Simulation summary

gas-phase reaction Si(OSiMe3)4 → Si(OSiMe3)3 + OSiMe3; a collision-limit estimate on PBE0-D3(BJ) (remark: not checked against measurements); log10(k∞,max/s⁻¹) at 200 °C -44.4; log10(k∞,max/s⁻¹) at 300 °C -33.1; log10(k∞,max/s⁻¹) at 400 °C -25.1
gaseous Mn(OAc)2⁺, quintet, cation of: bis(acetato)manganese; ωB97X-D3(BJ); Hirshfeld partial charge on manganese 0.77 e; Hirshfeld charge on each acetato ligand 0.11 e; Hirshfeld atomic spin population of manganese 3.89; Hirshfeld spin population on each acetato ligand 0.06
isolated neutral Ge–Ru diatomic system, putative electronic ground state; scalar-relativistic r²SCAN; HOMO energy at 0.3 Å -4.02 eV; HOMO energy at 0.35 Å -5.03 eV; HOMO energy at 0.4 Å -5.35 eV; HOMO energy at 0.45 Å -5.46 eV; HOMO energy at 0.5 Å -3.97 eV; HOMO energy at 0.6 Å -4.36 eV
an interstitial N2 molecule in amorphous In-Ga-Zn oxide (In:Ga:Zn = 1:2:1), at a site beside a void where it rests at charge 0 as an N2 molecule, with N bonded to no metal, and N bonded to no metal, Fermi level at the conduction band minimum, against N2 gas; DD-PBE0 (remark: a learned potential made the glass; not checked against measurements; without dispersion; one site in one model); energy required to form the defect in charge state 0 1.29 eV
hydroxylated m-ZrO2(-111) at a bridging OH coverage of 4.5 nm⁻², surface Zr atom (bonded to 6 O, and to N of the adsorbate; 1.5 Å below the adsorbate-free surface's top heavy atom) beside intact adsorbed SiMe2(NMe2)2, adsorption density 0.75 nm⁻²; HSE06 ΔSCF on r²SCAN+rVV10 geometries (remark: its lab check passed, but had no case like this; a bond of the surface opens; less sure for a transition metal in a compound); binding energy offset of the zirconium 3d5/2 photoemission peak from the substrate's own peak -0.15 eV
clean Al(111) surface after uptake of 7.3 H atoms/nm², removal of one surface atom as AlH(g), surface unit cell of 0.83 nm²; RPBE//r²SCAN+rVV10 (remark: not checked against measurements; a rebuilt layer, which a real surface needn't reach; an upper bound); removal energy of the most easily removed site found, with surface species providing any ligands 3.09 eV
m-HfO2, pair made of In replacing Hf and an O vacancy, O sublattice position coordinated by 3 Hf atoms, mean separation 2.08 Å, total spin magnetization 0 μB (charge state +1), 1 μB (charge state 0); DD-r²SCAN + one-dimensional multiphonon theory with HSE06 coupling (remark: one charge is never the lowest (negative U); near or past the s-wave limit, so it only shows fast capture; such values missed their lab check badly, and real capture can be far faster); direct NMP electron capture cross section, 300 K, charge state +1 6.7e-16 cm²
gaseous CH3CF=CH2, name: 2-fluoropropene; ωB97M-V without VV10//ωB97X-D3(BJ); μ 1.62 D; static electronic polarizability (α_xx + α_yy + α_zz)/3 6.04 Å^3
an isolated pair of neutral C and S atoms, lowest electronic state found, classical scattering by the repulsive part of the potential, by centre-of-mass energy; scalar-relativistic LDA (remark: not checked against measurements; the basis may hold a barely bound electron too tightly); σ_m at 3000 eV 0.152 Å²
P42/nmc tetragonal Hf0.5Zr0.5O2 containing 6.25% silicon on the metal sites, polar-phase (111) in-plane lattice, ε_∥ = 0%, this phase in its lowest-energy epitaxial orientation, single quasirandom Hf15Zr15Si2O64 supercell; HSE06 on r²SCAN+rVV10 geometries (remark: not checked against measurements; the tetragonal cell is distorted, and is tetragonal only on average); E_HOMO − E_HOMO(polar Pca2_1 film), anion-aligned -0.12 eV; conduction-band-minimum shift from the polar Pca21 film's value, anion-aligned -0.01 eV
fcc Ir(111) / ≈15 Å melt-quenched a-TaN / fcc Ir(111), minimum-energy sample among 3 small ones, layers listed bottom up, close-packed directions aligned, leads in twin orientation; RPBE (remark: the same calculation in r2SCAN missed its lab check; a learned potential made the glass); lowest unrelaxed work of separation among the cuts 3.07 J m⁻²; relaxed work of separation at the weakest rigid cut 2.90 J m⁻²; rigid work of separation between the lower Ir and the TaN 5.90 J m⁻²; rigid W_sep between the TaN and the upper Ir 5.62 J m⁻²
InGaZnO4 (amorphous), O atom (bonded to 1 In, 1 Ga and 2 Zn; 2.84 Å from the defect) at an O vacancy (charge +2; the missing O was bonded to 1 In, 1 Ga and 2 Zn; nearest metals Ga at 2.0 Å, Zn at 2.1 Å, Zn at 2.2 Å, In at 2.4 Å and Ga at 3.5 Å); HSE06 on r²SCAN geometries (remark: such values missed their lab check; a learned potential made the glass); C_Q (e²qQ/h) of ¹⁷O -3.00 MHz
amorphous In-Ga-Zn oxide (In:Ga:Zn = 1:3:2), O atom (neighbours Ga at 1.85 Å (which has 4 O), Ga at 1.87 Å (4 O), In at 2.13 Å (5 O)), defect-free, quenched sample 7; r²SCAN ΔSCF (remark: not checked against measurements; a learned potential made the glass); E_B(O 1s) − ⟨E_B(O 1s, defect-free film)⟩ 0.35 eV
Ta adatom on Al/Ta-terminated D022 Al3Ta(112), ideal, unreconstructed surface; DFT-r2SCAN (remark: not checked against measurements; its lowest form is Ta on Al's site plus Al adatom; uses lower magnetic states in which it wasn't relaxed); effective energy of formation at 300 °C with respect to the bulk stoichiometric crystal 1.86 eV
α-quartz SiO2 (space group P3_221), pair made of N replacing O and N replacing O, charge -1, spin 1/2, about C1 symmetry, nucleus: N with 2 Si at 1.67 Å, part of the defect and with the most spin; r²SCAN on HSE06 geometries (remark: HSE06, which gave the structure, may spread the hole too far; in a test radical the isotropic part was over 25% off the all-electron value); ¹⁴N isotropic hyperfine coupling constant 33.5 MHz; b(¹⁴N) in A∥ = a + 2b 28.0 MHz
dissociative attachment process e + SnClBr3 → Br⁻ + SnClBr2 in the gas phase; PBE0-D3(BJ)//ωB97X-D3(BJ) (remark: not checked against measurements); thermodynamic threshold energy at 0 K -0.33 eV
CaNi12B6 (space group R-3m), crystal structure from r2SCAN; HSE06 + Boltzmann transport with a constant relaxation time (remark: the same calculation in r2SCAN missed its lab check on Hall coefficients for a constant mean free path); ordinary Hall effect (OHE) coefficient in a weak a-axis magnetic field at 295 K (negative for electrons) 0.104 ×10⁻¹⁰ m³/C; 295 K low-field ordinary Hall coefficient (B along c, electrons negative, holes positive) 0.300 ×10⁻¹⁰ m³/C; orientationally averaged weak-field ordinary Hall coefficient at 295 K 0.170 ×10⁻¹⁰ m³/C
reaction H2* → 2 H* on Si-terminated CoSi2(111) precovered with 2.0 Co(Cp) per nm², 1.49 nm² surface supercell; rev-vdW-DF2 (remark: this method missed its lab check on clean surfaces' barriers); activation energy from the adsorbed reactant 0.99 eV; activation barrier for the back reaction starting from separately adsorbed products 1.35 eV; transition-state energy referenced to the vapor-phase reactant 0.90 eV
gas-phase ion-pair formation e⁻ + HfBr(NMe2) → HfBr⁺ + NMe2⁻ + e⁻; PBE0-D3(BJ)//ωB97X-D3(BJ) (remark: not checked against measurements; the spin-orbit correction may lower a closed shell slightly too much); thermodynamic threshold energy at 0 K 10.53 eV
interstitial H near the interface of SiO2 on Si0.75Ge0.25(001) strained to Si, 1.0 Å into the Si0.75Ge0.25 from interface 2, bonded to 1 O at charge +1, bonded to 1 Si at charge -1; DFT-HSE06 (remark: one site in one model; this method missed its lab check); Fermi contact coupling of 29Si at the atom carrying the most spin, charge state 0 -120.1 MHz
gas-phase reaction Ta(tBu)F4 → TaHF4 + Me2C=CH2; transition-state theory on PBE0-D3(BJ) (remark: not checked against measurements); base-10 logarithm of the high-pressure limiting rate constant (in s⁻¹) at 200 °C -2.5; base-10 logarithm of the high-pressure limiting rate constant (in s⁻¹) at 300 °C 0.1; base-10 logarithm of the high-pressure limiting rate constant (in s⁻¹) at 400 °C 2.0
fragmentation of SiH3OCH(CH2N(CH3)2)(CH3) adsorbed on Ni(111) into the surface species SiH3 and 1-(dimethylamino)propan-2-olate, dmap: 1-dimethylamino-2-propoxide; harmonic transition-state theory on RPBE//rev-vdW-DF2 (remark: the path may rise further; it probably has a faster way to split; only an estimate, as no saddle converged; further bonds break past the saddle); 300 °C reverse rate constant per site at unit coverages, log10(k/s⁻¹) 8.7; reactive sticking coefficient at 300 °C (log10) -8.1
CH3N adsorbed on Si/Ti-terminated Ti5Si3(0001); rev-vdW-DF2 (remark: the program warned about an electronic state); shortest C-Ti distance (adsorbate C, surface Ti) 2.51 Å; shortest H-Ti distance (adsorbate H, surface Ti) 2.11 Å; shortest N-Ti distance (adsorbate N, surface Ti) 2.01 Å; maximum C–H bond distance in the adsorbate 1.15 Å; length of the C–N bond in the adsorbed state 1.45 Å
isolated neutral Mg–Sb diatomic system, collision: head-on, energy: CM frame, electronic state: lowest found; scalar-relativistic PBE0 (remark: not checked against measurements); distance of closest approach r_0 at E = 1 eV 2.121 Å; distance of closest approach r_0 at E = 3 eV 1.931 Å; distance of closest approach r_0 at E = 10 eV 1.639 Å; distance of closest approach r_0 at E = 30 eV 1.320 Å; distance of closest approach r_0 at E = 100 eV 1.013 Å; distance of closest approach r_0 at E = 300 eV 0.775 Å